DFT results

DFT (r2SCAN) run on Mn3Pd5 (space group P2/m) finished: mean atomic volume = 15 Å3/atom
DFT (LDA) run on trigonal HfZr2S2Se4 (space group No. 156) (remark: doubtful: the gap is so narrow that the bands may be inverted) finished: directionally averaged hole effective mass (harmonic mean) = 0.244 m_0
r2SCAN+SOC run on tetragonal SrLaRu2Ge2 (space group No. 99), [100]–[001] shear strain: +6.75% finished: computed VBM–CBM gap = 0.0 eV
rev-vdW-DF2 run on monoclinic SbAs3Se6 (space group No. 11), -1.6% axial strain in the [100] direction finished: electron effective mass = 0.20 m_0
SCAN+rVV10 run on tetragonal Zr2VSi2 (space group No. 127) finished: computed VBM–CBM gap = 0.0 eV
PET-OMAD-S (machine-learned potential) run on tetragonal V2Ir3Zn (space group No. 123) finished: mean atomic volume = 13 Å3/atom
r2SCAN+SOC run on tetragonal CaZrN2 (space group No. 141) (remark: doubtful: it includes the strain energy of another functional's geometry) finished: E_form = -1.7 eV/atom
AK13 run on cubic potassium niobium oxide, +1% axial strain in the [001] direction finished: median photon energy hν for optical transitions = 5.188 eV